Ta2AlC (P6_3/mmc), Ir diffusion by exchange with a vacancy, substitutional on the Al site, paired with V_Al / optB86b-vdW on r2SCAN geometries (remark: not checked against measurements; activation energies built on it missed their lab check) / migration barrier (within the (001) plane): 0.82 eV / top of the highest hop in which the guest moves (above the lowest guest-vacancy pair): 0.82 eV